Computed values

Crystal, Space group, Method, Remark, Energy of mixing from TiO2 and GeO2 in the P3221 structure [meV/atom]
monoclinic Ti₂GeO₆, "C2, No. 5", revPBE, doubtful: it includes the strain energy of another functional's geometry, 4.041